When the band of the Al-O stretch of OH bonded to Al (mixed with the bend of OH bonded to Al; the 2nd highest in wavenumber of 3 such; one mode per cell) on amorphous Al2O3 with 7.2 OH per nm² (1.1 nm² cell) is calculated with DFT-PBEsol (remark: such values missed their lab check in r2SCAN+rVV10; one small patch, and a learned potential made the glass), the harmonic vibrational frequency is 771 1/cm.